First-principles data

r2SCAN+rVV10 predicts that a surface O atom (bonded to 2 Ga, and to C of the adsorbate; 0.9 Å above the adsorbate-free surface's top heavy atom) beside intact adsorbed acetic acid on bare β-Ga2O3 (010) surface (surface coverage 0.73 nm⁻²) (remark: the surface is metastable, as it has a lower form; at best metastable, as a reacted form is lower; a bond of the surface opens) has a shortest bond length O-Ga of 1.91 Å, a longest bond length O-Ga of 1.99 Å and a bond length O-C (to the adsorbate) of 1.47 Å.